Formula & Case & Method & Remark & Result \\
\hline
amorphous HfO$_{2}$ with 6.7 OH groups/nm² & N atom (bonded to H and 2 C, and to Hf of the surface) of intact adsorbed HNEtMe, coverage 0.84 per nm² & PBEsol ΔSCF on r²SCAN+rVV10 geometries & its lab check passed, but had no case like this; one small patch, and a learned potential made the glass & binding energy E$_{b}$ of the nitrogen 1s level with respect to the vacuum level of the surface without adsorbates (calibrated to one measured line) 404.52 eV \\
clean β-Si$_{3}$N$_{4}$(0001) slab & surface N atom (bonded to H and 2 Si; 0.3 Å below the adsorbate-free surface's top heavy atom) beside reacted AsH3 (split into AsH (on N and Si), H (on Si) and H (on N)), coverage 0.67 per nm² & HSE06 ΔSCF on r²SCAN+rVV10 geometries & its lab check passed, but had no case like this; the surface is metastable, as it has a lower form; other products may be lower & binding energy E$_{b}$ of the nitrogen 1s level with respect to the vacuum level of the surface without adsorbates (calibrated to one measured line) 403.59 eV; nitrogen 1s core-electron binding energy shift (ΔCEBE) from the same level in the substrate 0.93 eV \\
α-cristobalite SiO$_{2}$(101) with 4.9 Q³ silanols/nm² & N atom (in a molecule with no bond to the surface; bonded to H, N and C; accepting an H bond from O, donating an H bond to O) of intact adsorbed MeNHNH2, coverage 0.61 per nm² & HSE06 ΔSCF on r²SCAN+rVV10 geometries & its lab check passed, but had no case like this & binding energy E$_{b}$ of the nitrogen 1s level with respect to the vacuum level of the surface without adsorbates (calibrated to one measured line) 406.33 eV \\
bare TiN(100) & N atom (in C6H18N3Zr; bonded to 2 C and Zr) of the adsorbed product of the step Zr(NMe2)4 → Zr(NMe2)3* + NMe2*, coverage 0.86 per nm² & PBEsol ΔSCF on r²SCAN+rVV10 geometries & its lab check passed, but had no case like this; the program warned about the relaxation's electronic state; the product may have lower forms; the hole is probably overscreened in this small cell & N 1s BE (vs. E$_{F}$, one-point calibration to experiment) 399.00 eV; nitrogen 1s core-electron binding energy shift (ΔCEBE) from the same level in the substrate 1.57 eV \\
Si0.5Ge0.5(100), with OH on each dimer's Si and H on its Ge, on alternate sides of the row & N atom (in C8H25N4Zr; bonded to 2 C and Zr; one of 3 alike) of reacted Zr(NMe2)4 (turned into C8H25N4Zr (with H from the slab, on O)), coverage 0.82 per nm² & PBEsol ΔSCF on r²SCAN+rVV10 geometries & its lab check passed, but had no case like this; one random arrangement of the alloy; other products may be lower & binding energy E$_{b}$ of the nitrogen 1s level with respect to the vacuum level of the surface without adsorbates (calibrated to one measured line) 402.24 eV \\
structurally distorted (100)-oriented cubic TaN with a bare surface & N atom (bonded to 2 C and Zr, and to Ta of the surface; N-C 1.47 to 1.48 Å, N-Zr 2.33 Å, N-surface Ta 2.33 Å; one of 2 alike) of intact adsorbed Zr(NEtMe)4, coverage 0.65 per nm² & PBEsol ΔSCF on r²SCAN+rVV10 geometries & its lab check passed, but had no case like this; the thin slab distorts; the surface is metastable, as it has a lower form; the slab is probably too thin, so it may be 0.4 eV off; the hole is probably overscreened in this small cell & N 1s BE (vs. E$_{F}$, one-point calibration to experiment) 399.12 eV; nitrogen 1s core-electron binding energy shift (ΔCEBE) from the same level in the substrate 0.48 eV \\
hydroxylated MgO(111) (13.1 bridging OH/nm²) & N atom (bonded to 2 C and Hf; accepting an H bond from O; one of 3 alike) of intact adsorbed Hf(NMe2)4, coverage 1.09 per nm² & r²SCAN ΔSCF on r²SCAN+rVV10 geometries & its lab check passed, but had no case like this & binding energy E$_{b}$ of the nitrogen 1s level with respect to the vacuum level of the surface without adsorbates (calibrated to one measured line) 401.12 eV \\
clean rutile SnO$_{2}$(110) surface & N atom (in C2H6N; bonded to 2 C, and to Sn of the surface) of reacted HfCp(NMe2)3 (split into C9H17HfN2 (on O) and C2H6N (on Sn)), coverage 0.78 per nm² & HSE06 ΔSCF on r²SCAN+rVV10 geometries & its lab check passed, but had no case like this; other products may be lower & binding energy E$_{b}$ of the nitrogen 1s level with respect to the vacuum level of the surface without adsorbates (calibrated to one measured line) 403.65 eV \\
hydroxylated α-Al$_{2}$O$_{3}$(0001) slab carrying 15.3 bridging OH groups per square nanometer of surface & N atom (in C12H29N3Ta; bonded to C and Ta) of the adsorbed product of the step O-H* + Ta(NtBu)(NEt2)3 → O-Ta(NtBu)(NEt2)2* + HNEt2, coverage 0.73 per nm² & HSE06 ΔSCF on r²SCAN+rVV10 geometries & its lab check passed, but had no case like this; the product may have lower forms & binding energy E$_{b}$ of the nitrogen 1s level with respect to the vacuum level of the surface without adsorbates (calibrated to one measured line) 400.37 eV \\
hydrogen-passivated Si(100)-2×1 surface with a single H on every dimer atom & N atom (bonded to 2 H, and to Si of the surface) of intact adsorbed NH2, coverage 0.85 per nm² & PBEsol ΔSCF on r²SCAN+rVV10 geometries & its lab check passed, but had no case like this; at best metastable, as a reacted form is lower; a bond of the surface opens & binding energy E$_{b}$ of the nitrogen 1s level with respect to the vacuum level of the surface without adsorbates (calibrated to one measured line) 403.03 eV \\
bare (001) surface of C54-TiSi$_{2}$ & N atom (bonded to 2 C and Zr, and to Ti of the surface; one of 3 alike) of intact adsorbed Zr(NMe2)4, coverage 0.64 per nm² & r²SCAN ΔSCF on r²SCAN+rVV10 geometries & its lab check passed, but had no case like this; the thin slab distorts; the surface is metastable, as it has a lower form; a bond of the surface opens & N 1s BE (vs. E$_{F}$, one-point calibration to experiment) 398.75 eV \\
bare monoclinic ZrO2(-111) & N atom (bonded to 2 C and Zr, and to Zr of the surface; one of 2 alike) of intact adsorbed Zr(NMe2)4, coverage 0.75 per nm² & HSE06 ΔSCF on r²SCAN+rVV10 geometries & its lab check passed, but had no case like this; at best metastable, as a reacted form is lower & binding energy E$_{b}$ of the nitrogen 1s level with respect to the vacuum level of the surface without adsorbates (calibrated to one measured line) 402.71 eV \\
clean AlN(10-10) & N atom (in C6H14N; bonded to 2 C, and to Al of the surface) of the adsorbed product of the step SiH3(NiPr2) → SiH3* + NiPr2*, coverage 1.08 per nm² & PBEsol ΔSCF on r²SCAN+rVV10 geometries & its lab check passed, but had no case like this; the product may have lower forms & binding energy E$_{b}$ of the nitrogen 1s level with respect to the vacuum level of the surface without adsorbates (calibrated to one measured line) 402.82 eV; nitrogen 1s core-electron binding energy shift (ΔCEBE) from the same level in the substrate 1.46 eV \\
bare Ge(100) in the p(2×2) buckled-dimer reconstruction & N atom (bonded to 2 C and Hf; one of 2 alike) of intact adsorbed Hf(NMe2)4, coverage 0.78 per nm² & r²SCAN ΔSCF on r²SCAN+rVV10 geometries & its lab check passed, but had no case like this & binding energy E$_{b}$ of the nitrogen 1s level with respect to the vacuum level of the surface without adsorbates (calibrated to one measured line) 403.08 eV \\
hydroxyl-covered anatase TiO$_{2}$(001) with a terminal OH density of 4.7 × 10¹⁴ cm⁻² & N atom (bonded to 2 C) of intact adsorbed 1,2,4-triazole, coverage 0.78 per nm² & HSE06 ΔSCF on r²SCAN+rVV10 geometries & the real surface's full reconstruction is left out & binding energy E$_{b}$ of the nitrogen 1s level with respect to the vacuum level of the surface without adsorbates (calibrated to one measured line) 404.79 eV \\
clean Cu(100) surface & N atom (in C2H6N; bonded to 2 C, and to 2 Cu of the surface) of the adsorbed product of the step Ti(NMe2)4 → Ti(NMe2)3* + NMe2*, coverage 0.99 per nm² & r²SCAN ΔSCF on r²SCAN+rVV10 geometries & its lab check passed, but had no case like this; the product may have lower forms & N 1s BE (vs. E$_{F}$, one-point calibration to experiment) 397.82 eV \\